Calculated properties

Q: What does ωB97M-V//r²SCAN+rVV10 give for the reaction Hf* + 4 F* + 4 CH4(g) → Hf vacancy + Hf(CH3)4(g) + 4 HF(g) at a top Hf atom (originally bonded to 5 F and 1 O) on amorphous HfO2 with 6.7 F per nm² (1.19 nm² cell) (remark: r2SCAN+rVV10 missed its lab check on which materials etch; one patch of a glass that a learned potential made; the surface is metastable, as it has a lower form)?
A: The ΔE_rxn per atom removed (overall reaction) is 14.07 eV.